{"formula": "Ga2AlN2Sb", "sg": "Imm2", "xc": "PBEsol", "density of states within about 0.2 eV of the Fermi energy [states/eV per atom]": 0.217}
{"formula": "PtCu3Al6", "sg": "P3m1", "case": "under biaxial strain of +2.4% in the (0001) plane", "xc": "BEEF-vdW", "density of states within about 0.2 eV of the Fermi energy [states/eV per atom]": 0.292, "strain energy [meV per atom]": 11.88, "half-trace of the in-plane stress tensor (compression negative) [GPa]": 4.789}
{"formula": "IrCo3", "sg": "Imm2", "case": "under biaxial strain of -0.8% in the (001) plane", "xc": "r2SCAN", "density of states within about 0.2 eV of the Fermi energy [states/eV per atom]": 0.790, "mean carrier speed at the Fermi energy [10⁵ m/s]": 3.382, "spin polarization ratio near the Fermi energy [%]": -42.84, "maximum site-projected spin moment [μB]": 1.839}
{"formula": "Co3Pt3Cu", "sg": "Cm", "case": "+6.75% shear deformation between [001] and [010]", "xc": "HSEsol", "remark": "doubtful: the run may have ended in a false, metastable or unconverged electronic or spin state", "density of states within about 0.2 eV of the Fermi energy [states/eV per atom]": 0.270, "spin polarization ratio near the Fermi energy [%]": -11.03, "maximum site-projected spin moment [μB]": 2.255}